La6GePb2 [Amm2] by HSE => calculated bandgap energy 0.00 eV
Au2TiF6 [P-31m] by DD-PBE0 => calculated bandgap energy 2.21 eV
S [Cmcm, #63] by HSE06+D3 => calculated bandgap energy 2.05 eV; vs experiment: S (orthorhombic, Fddd): band gap = 2.6 eV
BrGa2I [C2/m, #12], -1.6% biaxial strain in the (001) plane by rev-vdW-DF2 => calculated bandgap energy 0.48 eV
Ge2W [Fddd, #70] by LDA => calculated bandgap energy 0.00 eV
AlCl7Se [P1, #1] by r2SCAN+rVV10 => calculated bandgap energy 3.21 eV
HfNi3Si4 [Pm, #6], -1.5% biaxial strain in the (010) plane by HSE => calculated bandgap energy 0.00 eV
O6Sr2TiZr [Fm-3m, #225] by GGA-PBEsol => calculated bandgap energy 2.44 eV
Br6In2RbY [R3, #146], on the lattice of RbYIn2Cl6 by HSE => calculated bandgap energy 3.57 eV
GeHfO4 [I41/a, #88] by TASK => calculated bandgap energy 5.72 eV
Mo2Se2Te4W [P-6m2, #187] by HSE => calculated bandgap energy 0.91 eV
MgCrF5 [C2/c], spins parallel by HSE => calculated bandgap energy 4.84 eV